First-principles data

Q: What does HSE give for SnIn2AgSr [I4mm]?
A: The E_form is -0.40 eV per atom.

Q: What does MACE-MPA-0 (machine-learned potential) give for MnFe3 [P4/mmm]?
A: The E_form is 0.06 eV per atom.

Q: What does optPBE-vdW give for Al2NiCoTi [Pc] ((2+2) SL) (remark: doubtful: it includes the strain energy of another functional's geometry)?
A: The E_form is -0.23 eV per atom.

Task: estimate the GGA-PBEsol result for Mg2AuAgY4 [P4/mmm] ((1+1) SL).
Answer: E_form -0.30 eV per atom